First-principles data

compound	symmetry	theory	E_f [eV atom⁻¹]
Pb2In2STe4	R3m	rVV10	-0.32